Simulation summary

| crystal | system | method | remark | result |
|---|---|---|---|---|
| fourth transition state in the aqueous cleavage of the Hf-O bond of Hf(OH)3-OHf(OH)3 (a cluster model of HfO2) by H2O2 (keeping its O-O bond) | 3 further explicit waters, etchant at 1 mol/L, a path on which the metal first binds the new group; at this point: 2 H transfers | B3LYP-D4/C-PCM | - | r(Hf–O_leaving) 2.380 Å; imaginary-mode frequency νi (magnitude) 781 1/cm |
| second intermediate in the aqueous cleavage of the Hf-O bond of Hf(OH)3-OSi(OH)3 (a cluster model of a silicate of Hf) by F⁻ | 3 further explicit waters, etchant at 1 mol/L, a path on which the metal first binds the new group; at this point: with the bond whole and a new group other than water on the metal | B3LYP-D4/C-PCM | - | r(Hf–O_leaving) 2.428 Å; new Hf–F bond length 2.027 Å; angle subtended at the central atom by the added group and the leaving group 82 ° |
| gas-phase reaction HfCpCl3 + Si(OH)(OSiH3)3 → Hf(OSi(OSiH3)3)CpCl2 + HCl | second reactant: a molecular model of a lone silanol; surface modeled: silica | ωB97X-D3(BJ) | - | r_Hf–O (new bond in product 1) 1.94 Å; MBO(Hf–O) for the new bond in the first product 0.99; Hf Hirshfeld charge (first product) 0.64 e; r_H–Cl (new bond in product 2) 1.28 Å; H–Cl Mayer bond order in the second product (new bond) 0.99 |
| transition state in the aqueous cleavage of the Hf-O bond of Hf(OH)3-OHf(OH)3 (a cluster model of HfO2) by acid hydrolysis with H3O⁺ | no further explicit waters, etchant at 1 mol/L, hydrolysis; at this point: Hf-O breaks | B3LYP-D4/C-PCM | - | r(Hf–O_leaving) 3.424 Å; imaginary-mode frequency νi (magnitude) 38 1/cm |
| the fourth transition state in the aqueous cleavage of the Hf-O bond of HfF3-OSi(OH)3 (a cluster model of a silicate of Hf) by HF | 3 further explicit waters, etchant at 1 mol/L, a path on which the metal first binds the new group; at this point: Hf-O breaks | B3LYP-D4/C-PCM | - | r(Hf–O_leaving) 2.810 Å; imaginary-mode frequency νi (magnitude) 108 1/cm |
| gas-phase reaction HfCpCl3 + Si(OOH)(OSiH3)3 → Hf(OOSi(OSiH3)3)CpCl2 + HCl | second reactant: a molecular model of a hydroperoxide; surface modeled: silica | ωB97X-D3(BJ) | the new group bends back onto the metal, which a surface may not allow | r_Hf–O (new bond in product 1) 2.03 Å; MBO(Hf–O) for the new bond in the first product 0.81; Hf Hirshfeld charge (first product) 0.58 e |
| gas-phase reaction HfCl4 + Si(OCH3)(OSiH3)3 → Hf(OSi(OSiH3)3)Cl3 + CH3Cl | second reactant: a molecular model of a methoxy group; surface modeled: silica | ωB97X-D3(BJ) | - | r_Hf–O (new bond in product 1) 1.91 Å; MBO(Hf–O) for the new bond in the first product 1.09; Hf Hirshfeld charge (first product) 0.70 e; r_C–Cl (new bond in product 2) 1.77 Å; C–Cl Mayer bond order in the second product (new bond) 0.97; C Hirshfeld charge (product 2) -0.08 e |
| transition state in the aqueous cleavage of the Hf-O bond of Hf(OH)3-OTi(OH)3 (a cluster model of doped or mixed HfO2) by OH⁻ | 3 further explicit waters, etchant at 1 mol/L, hydrolysis; at this point: Hf-O breaks | B3LYP-D4/C-PCM | - | r(Hf–O_leaving) 3.465 Å; imaginary-mode frequency νi (magnitude) 74 1/cm |
| product complex for the gas-phase ligand-exchange reaction Hf(CH3O)4 + Al(CH3)3 → Hf(CH3O)3(CH3) + Al(CH3O)(CH3)2 | in the singlet electronic state | ωB97X-D3(BJ) | - | scissile Hf–O bond distance 2.16 Å; Hf-O Mayer bond order (bond broken by the reaction) 0.48; scissile Al–C bond distance 4.16 Å; Al-C Mayer bond order (bond broken by the reaction) 0.00; hafnium–carbon distance for the bond that the reaction forms 2.22 Å; Hf–C Mayer BO (bond made in the reaction) 1.06 |
| gaseous HfOCl2 | name: dichlorooxohafnium | ωB97X-D3(BJ) | - | distance between Hf and O 1.741 Å; center-to-ligand Hf-Cl separation 2.370 Å; angle between two Hf–Cl bonds 124 °; bond angle ∠(Cl–Hf–O) 115 ° |
| the transition state of the gas-phase reaction Hf(CH3O)(MeCp)2(CH3) + HOSiH2OSiH2OH → Hf(OSiH2OSiH2OH)(MeCp)2(CH3) + CH3OH | singlet path; second reactant: a molecular model of a pair of neighbouring silanols; surface modeled: silica | ωB97X-D3(BJ) | - | interatomic distance R(Hf-O) of the cleaving bond 2.24 Å; MBO of the breaking Hf–O bond 0.45; interatomic distance R(H-O) of the cleaving bond 1.16 Å; MBO of the breaking H–O bond 0.48; Hf···O separation in the nascent bond 2.37 Å; BO_Mayer(Hf–O) of the forming bond 0.41 |
| first transition state in the aqueous cleavage of the Hf-O bond of Hf(OH)3-OTi(OH)3 (a cluster model of doped or mixed HfO2) by HF | 3 further explicit waters, etchant at 1 mol/L, a path on which the metal first binds the new group; at this point: Hf-F forms | B3LYP-D4/C-PCM | - | r(Hf–O_leaving) 2.082 Å; imaginary-mode frequency νi (magnitude) 120 1/cm; interatomic distance r(Hf-F) for the developing bond 2.810 Å; angle between the forming bond and the leaving-group bond 80 ° |
| gas-phase reaction HfCl4 + Si(OH)(CH3)(OSiH3)2 → Hf(OSi(CH3)(OSiH3)2)Cl3 + HCl | second reactant: a molecular model of a silanol beside a methyl; surface modeled: a low-k organosilicate | ωB97X-D3(BJ) | - | r_Hf–O (new bond in product 1) 1.91 Å; MBO(Hf–O) for the new bond in the first product 1.11; Hf Hirshfeld charge (first product) 0.69 e; r_H–Cl (new bond in product 2) 1.28 Å; H–Cl Mayer bond order in the second product (new bond) 0.99 |
| gas-phase reaction HfCl4 + HOSiH2OSiH2OH → Hf(OSiH2OSiH2OH)Cl3 + HCl | second reactant: a molecular model of a pair of neighbouring silanols; surface modeled: silica | ωB97X-D3(BJ) | the new group bends back onto the metal, which a surface may not allow | r_Hf–O (new bond in product 1) 1.93 Å; MBO(Hf–O) for the new bond in the first product 1.04; Hf Hirshfeld charge (first product) 0.69 e |
| gas-phase reaction Hf(CH3O)(MeCp)2(CH3) + B(OH)(OSiH3)2 → Hf(OB(OSiH3)2)(MeCp)2(CH3) + CH3OH | second reactant: a molecular model of boron's hydroxyl; surface modeled: silica | ωB97X-D3(BJ) | - | r_Hf–O (new bond in product 1) 1.99 Å; MBO(Hf–O) for the new bond in the first product 0.86; Hf Hirshfeld charge (first product) 0.58 e; r_H–O (new bond in product 2) 0.96 Å; H–O Mayer bond order in the second product (new bond) 0.98 |
| the gas-phase reaction HfCpCl3 + B(OH)(OSiH3)2 → Hf(OB(OSiH3)2)CpCl2 + HCl | second reactant: a molecular model of boron's hydroxyl; surface modeled: silica | ωB97X-D3(BJ) | - | r_Hf–O (new bond in product 1) 1.94 Å; MBO(Hf–O) for the new bond in the first product 0.99; Hf Hirshfeld charge (first product) 0.65 e; r_H–Cl (new bond in product 2) 1.28 Å; H–Cl Mayer bond order in the second product (new bond) 0.99 |
| second transition state in the aqueous cleavage of the Hf-O bond of Hf(OH)3-OSi(OH)3 (a cluster model of a silicate of Hf) by HF2⁻ | 3 further explicit waters, etchant at 1 mol/L, a path on which the metal first binds the new group; at this point: Hf-F forms | B3LYP-D4/C-PCM | - | r(Hf–O_leaving) 2.015 Å; imaginary-mode frequency νi (magnitude) 104 1/cm; interatomic distance r(Hf-F) for the developing bond 3.050 Å; angle between the forming bond and the leaving-group bond 75 ° |
| the third transition state in the aqueous cleavage of the Hf-O bond of Hf(OH)3-OSi(OH)3 (a cluster model of a silicate of Hf) by HF with H3O⁺ | 3 further explicit waters, etchant at 1 mol/L, its parts already together, a path on which the metal first binds the new group; at this point: Hf-O breaks | B3LYP-D4/C-PCM | - | r(Hf–O_leaving) 2.853 Å; imaginary-mode frequency νi (magnitude) 90 1/cm |
| the gas-phase reaction Hf(MeCp)2(CH3)2 + HOSiH2OSiH2OH → Hf(OSiH2OSiH2OH)(MeCp)2(CH3) + CH4 | second reactant: a molecular model of a pair of neighbouring silanols; surface modeled: silica | ωB97X-D3(BJ) | - | r_Hf–O (new bond in product 1) 1.98 Å; MBO(Hf–O) for the new bond in the first product 0.92; Hf Hirshfeld charge (first product) 0.58 e; r_H–C (new bond in product 2) 1.10 Å; H–C Mayer bond order in the second product (new bond) 1.00 |
| first intermediate in the aqueous cleavage of the Hf-O bond of Hf(OH)3-OZr(OH)3 (a cluster model of doped or mixed HfO2) by F⁻ | 3 further explicit waters, etchant at 1 mol/L, a path on which the metal first binds the new group; at this point: with the bond whole and a new group other than water on the metal | B3LYP-D4/C-PCM | - | r(Hf–O_leaving) 2.045 Å; new Hf–F bond length 2.045 Å; angle subtended at the central atom by the added group and the leaving group 172 ° |
| TS1 for Hf-O cleavage of Hf(OH)3-OHf(OH)3 (HfO2 cluster model) by HF + H3O⁺ in aqueous solution | 3 further explicit waters, etchant at 1 mol/L, its parts already together, a path on which the metal first binds the new group; at this point: Hf-F forms | B3LYP-D4/C-PCM | - | r(Hf–O_leaving) 2.130 Å; imaginary-mode frequency νi (magnitude) 135 1/cm; interatomic distance r(Hf-F) for the developing bond 2.859 Å; angle between the forming bond and the leaving-group bond 67 ° |
| Hf(OH)3-OY(OH)2(H2O)(aq) | bond at the dash intact, prior to any attack | B3LYP-D4/C-PCM | - | r(Hf–O_leaving) 1.913 Å |
| first transition state in the aqueous cleavage of the Hf-O bond of Hf(OH)3-OSi(OH)3 (a cluster model of a silicate of Hf) by HF2⁻ | 3 further explicit waters, etchant at 1 mol/L, a path on which the metal first binds the new group; at this point: Hf-F forms | B3LYP-D4/C-PCM | - | r(Hf–O_leaving) 2.037 Å; imaginary-mode frequency νi (magnitude) 108 1/cm; interatomic distance r(Hf-F) for the developing bond 2.872 Å; angle between the forming bond and the leaving-group bond 77 ° |
| first transition state in the aqueous cleavage of the Hf-O bond of Hf(OH)3-OAl(OH)2(H2O) (a cluster model of doped or mixed HfO2) by HF with H3O⁺ | 3 further explicit waters, etchant at 1 mol/L, its parts already together, a path on which the metal first binds the new group; at this point: Hf-F forms | B3LYP-D4/C-PCM | - | r(Hf–O_leaving) 2.127 Å; imaginary-mode frequency νi (magnitude) 126 1/cm; interatomic distance r(Hf-F) for the developing bond 2.956 Å; angle between the forming bond and the leaving-group bond 141 ° |
| fourth transition state in the aqueous cleavage of the Hf-O bond of Hf(OH)3-OHf(OH)3 (a cluster model of HfO2) by H2PO4⁻ | 3 further explicit waters, etchant at 1 mol/L, a path on which the metal first binds the new group; at this point: Hf-O breaks | B3LYP-D4/C-PCM | - | r(Hf–O_leaving) 3.245 Å; imaginary-mode frequency νi (magnitude) 85 1/cm |
| HfO2 cluster model Hf(OH)3-OHf(OH)3 in the intermediate state of its Hf–O bond-breaking reaction with HCl in water | 3 further explicit waters, etchant at 1 mol/L, its parts already together, a path on which the metal first binds the new group; at this point: with the bond whole and a new group other than water on the metal | B3LYP-D4/C-PCM | - | r(Hf–O_leaving) 2.197 Å; new Hf–Cl bond length 2.579 Å; angle subtended at the central atom by the added group and the leaving group 84 ° |
| the third transition state in the aqueous cleavage of the Hf-O bond of Hf(OH)3-OHf(OH)3 (a cluster model of HfO2) by H2O2 (keeping its O-O bond) | 3 further explicit waters, etchant at 1 mol/L, a path on which the metal first binds the new group; at this point: Hf-O forms and 2 H transfers | B3LYP-D4/C-PCM | - | r(Hf–O_leaving) 2.187 Å; imaginary-mode frequency νi (magnitude) 736 1/cm; interatomic distance r(Hf-O) for the developing bond 2.149 Å; angle between the forming bond and the leaving-group bond 165 ° |
| the second transition state in the aqueous cleavage of the Hf-O bond of HfF3-OSi(OH)3 (a cluster model of a silicate of Hf) by H3PO4 | 3 further explicit waters, etchant at 1 mol/L, a path on which the metal first binds the new group; at this point: H transfer | B3LYP-D4/C-PCM | - | r(Hf–O_leaving) 2.026 Å; imaginary-mode frequency νi (magnitude) 598 1/cm |
| the second intermediate in the aqueous cleavage of the Hf-O bond of Hf(OH)3-OZr(OH)3 (a cluster model of doped or mixed HfO2) by HF with H3O⁺ | 3 further explicit waters, etchant at 1 mol/L, its parts already together, a path on which the metal first binds the new group; at this point: with the bond whole and a new group other than water on the metal | B3LYP-D4/C-PCM | - | r(Hf–O_leaving) 2.168 Å; new Hf–F bond length 1.993 Å; angle subtended at the central atom by the added group and the leaving group 88 ° |
| the gas-phase reaction Hf(CH3O)(MeCp)2(CH3) + SiH3OH → Hf(OSiH3)(MeCp)2(CH3) + CH3OH | second reactant: a molecular model of a lone silanol, in its smallest model; surface modeled: silica | ωB97X-D3(BJ) | - | r_Hf–O (new bond in product 1) 1.98 Å; MBO(Hf–O) for the new bond in the first product 0.91; Hf Hirshfeld charge (first product) 0.58 e; r_H–O (new bond in product 2) 0.96 Å; H–O Mayer bond order in the second product (new bond) 0.98 |
| gas-phase reaction Hf(CH3O)3Cp + SiH(NH2)3 → HfH(CH3O)2Cp + Si(NH2)3(OCH3) | second reactant: a molecular model of a hydride on nitride; surface modeled: silicon nitride | ωB97X-D3(BJ) | - | d(Hf-O) for the reacting bond of reactant 1 1.94 Å; Mayer bond order (MBO) of the reactive Hf–O bond in the first reactant 1.02; Hf partial charge in the first reactant (Hirshfeld scheme) 0.73 e; internuclear distance of the reacting Si–H bond in the second reactant 1.49 Å; Si–H Mayer bond order in the second reactant (reacting bond) 0.95; Hirshfeld (stockholder) charge of silicon in the second reactant 0.42 e |
| transition state of the gas-phase reaction Hf(CH3O)3Cp + HOSiH2OSiH2OH → Hf(OSiH2OSiH2OH)(CH3O)2Cp + CH3OH | singlet path; second reactant: a molecular model of a pair of neighbouring silanols; surface modeled: silica | ωB97X-D3(BJ) | - | interatomic distance R(Hf-O) of the cleaving bond 2.14 Å; MBO of the breaking Hf–O bond 0.63; interatomic distance R(H-O) of the cleaving bond 1.16 Å; MBO of the breaking H–O bond 0.51; Hf···O separation in the nascent bond 2.27 Å; BO_Mayer(Hf–O) of the forming bond 0.45 |